DFT results

manganese metagermanate ilmenite, -1% uniaxial strain along [0001] by DFT-PBEsol -> average strain perpendicular to the loading direction 0.257 %
InGa3S4 (P3m1) by r²SCAN+rVV10+SOC -> volume per atom 22.6 Å³/atom
tetragonal WGeSi (I4mm, no. 107), +2.25% biaxial strain in the (100) plane, other dimensions held by vdW-DF2 -> computed band-gap energy 0.00 eV
orthorhombic Sr2CaRu3O9 (Cmmm, no. 65) by SevenNet-0 (machine-learned potential) (remark: without LO-TO splitting) -> maximum zone-center phonon frequency (no LO-TO splitting) 621 cm⁻¹